Simulation summary

Task: estimate the HSE06 result for orthorhombic Sr₃CaS₄ (space group Cmmm).
Answer: enthalpy of formation -2.29 eV atom⁻¹

Q: What does PBEsol give for Ba5SrSSe3Te2 (space group Cm)?
A: The enthalpy of formation is -1.97 eV atom⁻¹.

Task: estimate the rVV10 result for tetragonal Li₂RaGeSe₄ (space group I-42m).
Answer: enthalpy of formation -1.13 eV atom⁻¹

Q: What does WC give for HfMoC (space group P31m)?
A: The enthalpy of formation is -0.49 eV atom⁻¹.